[r²SCAN] Ca2ScAg3 (P4/mmm), point defect V_Ag^{0} (13-fold site), 24-atom supercell: mean radial shift ⟨Δr⟩ of the defect's first neighbours (negative if inward) = -0.001 Å, largest displacement of a host atom = 0.017 Å
[r²SCAN] Ni2InGa2(10-10) surface (P-3m1), 11.0 Å thick: average DOS within approximately ±0.2 eV of the Fermi level = 0.435 states/eV per atom
[r²SCAN+D3(BJ)] 4Hc-tantalum diselenide, point defect Ag_Ta (site 1 of 2), sublattice concentration 1/12: average DOS within approximately ±0.4 eV of the Fermi level = 0.627 states/eV per atom
[LAK] BaFe2Al9 (P6/mmm), Pt substituting for Fe, 1 in 4 (remark: doubtful: it includes the strain energy of another functional's geometry): substitutional energy = -3.00 eV
[HSE12s] Mg6S5Se(010) surface (C2/m), 16.6 Å thick (remark: doubtful: it includes the strain energy of another functional's geometry): surface formation energy = 1.03 J/m^2
[r²SCAN] Si3C (P-3m1), point defect As_Si (next to 1 C), 16.7% As doping: lattice constant a = 3.228 Å, cell length c = 14.44 Å, mean dopant–nearest-neighbour distance = 2.271 Å, volume change per atom = 10.68 %
[DFT-LDA] ordered Mg0.5Cd0.5I2 (P2/m) (remark: without LO-TO splitting): maximum zone-center phonon frequency (no LO-TO splitting) = 249 cm^-1
[HSE] TiS2, sheet: computed largest gap near EF = 0.556 eV, computed E_gap (HOMO-LUMO) = 0.556 eV
[HISS] Ta5Mn4Fe (P4/mmm): average DOS within approximately ±0.2 eV of the Fermi level = 0.218 states/eV per atom, spin polarization ratio near the Fermi energy = 37.88 %, max. atomic spin moment ms = 1.985 Bohr magnetons
[r²SCAN+SOC] LaAg2Zn(11-20) surface (R-3m), 6.9 Å thick: computed Eg = 0.00 eV
[DFT-LDA] Ag3Au5Sn (Imm2): computed Eg = 0.00 eV
[PBEsol+DMFT] FeRh2S4 (I41/amd), Cl substituting for S, 1 in 16: largest persistent d-electron local moment in the paramagnet = 1.598 Bohr magnetons, largest unscreened (instantaneous) d-shell local moment = 2.303 Bohr magnetons